First-principles data

When Ge substituting for Si (10-fold site) in CoCuSi4 in R-3m (under +4.5% of biaxial strain in the (0001) plane ({111} on the underlying cubic axes), 1 in 16) is calculated with SCAN (remark: doubtful: it includes the strain energy of another functional's geometry), the energy of substitution is 0.2 eV.